| formula | space group | system | method | frequency below which heat is carried (50%) [cm-1] | frequency below which heat is carried (90%) [cm-1] |
|---|---|---|---|---|---|
| monoclinic Sc3Te2S2 | C2/m, monoclinic | for T = 300 K | DFT-r2SCAN | 55 | 116 |
| orthorhombic RbDy(SO4)2 | Pnna, orthorhombic | for T = 300 K | DFT-r2SCAN | 48 | 129 |
| MnAlIrO6 | P-31c | at 300 K | r2SCAN+U | 91 | 245 |
| h-BN | P63/mmc, hexagonal | for T = 300 K | r2SCAN+rVV10 | 289 | 726 |
| spinel CdCr2O4 | Fd-3m, cubic | for T = 300 K | r2SCAN+U | 77 | 275 |
| rhombohedral Y3ScO6 | R-3, rhombohedral | for T = 600 K | DFT-r2SCAN | 70 | 159 |
| triclinic Fe(SeO4)F | P-1, triclinic | for T = 300 K | r2SCAN+U | 59 | 233 |
| MgCoF6 | R-3 | at 600 K | r2SCAN+U | 72 | 275 |
| CuZn2GaTe4 | I-42m | at 300 K | r2SCAN+rVV10 | 34 | 74 |
| PdAu2F8 | P21/c | at 300 K | DFT-r2SCAN | 35 | 107 |
| Fe3C-type Pt3Si | - | for T = 300 K | DFT-r2SCAN | 46 | 125 |
| Ba2NiFe10Sn2O22 | P-3m1 | at 300 K | r2SCAN+U | 59 | 215 |
| defect spinel Zn2Ti3O8 | - | for T = 600 K | DFT-r2SCAN | 44 | 86 |
| alpha-P3N5 | C2/c, monoclinic | for T = 300 K | DFT-r2SCAN | 159 | 420 |
| rhombohedral MgMn2(BO3)2 | R-3, rhombohedral | for T = 300 K | r2SCAN+U | 77 | 242 |
| monoclinic W2SeS3 | Pm, monoclinic | for T = 600 K | r2SCAN+rVV10 | 78 | 126 |
| orthorhombic VB4O7 | Cmcm, orthorhombic | for T = 300 K | r2SCAN+U | 114 | 295 |
| rhombohedral RbTmO2 | R-3m, rhombohedral | for T = 600 K | DFT-r2SCAN | 84 | 164 |
| rhombohedral BiAsTeSe2 | R3m, rhombohedral | for T = 300 K | r2SCAN+rVV10 | 30 | 107 |
| La2TiS5 | Pnma | at 300 K | DFT-r2SCAN | 47 | 128 |
| rhombohedral TlPrTe2 | R-3m, rhombohedral | for T = 300 K | r2SCAN+rVV10 | 27 | 107 |
| Na3Mn2SbO6 | C2/m | at 600 K | r2SCAN+U | 71 | 209 |
| orthorhombic BaLaAgS3 | Pnma, orthorhombic | for T = 300 K | r2SCAN+rVV10 | 45 | 114 |
| tetragonal CdSb2 | I4122, tetragonal | for T = 600 K | r2SCAN+rVV10 | 24 | 68 |